DFT results

Ti2Ni2Sn (P42/mnm), (100) surface, 13.5 Å film
functional: hybrid DFT (HSE06)
calculated band gap: 0.0 eV

Ti-Mo compound Ti₅Mo (P-1, no. 2), (001)-oriented surface, film 19.8 angstroms in thickness
functional: r2SCAN+SOC
workfunction: 4.3 eV

PtSn₂Nb₂S₁₀ (platinum tin niobium sulfide) (Cm, no. 8)
functional: HSE06+D3(BJ)
calculated band gap: 0.4 eV

Mg₃Se₂Te(010) (Cc, no. 9), film 19.4 angstroms in thickness
functional: hybrid DFT (HSE06)
surface energy γ: 0.4 J/m2